{"formula": "Si: silicon with 1 Sb added and 3 Si removed, in charge state +1, structure 0cf673", "xc": "PBEsol", "energy from the start [eV]": -0.65}